First-principles data

With r2SCAN+U shifted to the HSE06 gap, we obtain for orthorhombic Na₆FeF₈ (Immm) a n(0) of 1.36, an optical permittivity ε_opt of 1.86, a refractive index at 589 nm of 1.37, a V_d of 77, an energy at which direct absorption first reaches 1 per micrometre of 7.46 eV and a calculated optical absorption onset relative to E_g of 3.85 eV.